Simulation summary

orthorhombic FeS2, biaxially strained by -1.5% in the (001) plane by PBE -> longest S bond length in the first coordination shell 2.236 Å, (001) out-of-plane strain 0.778 %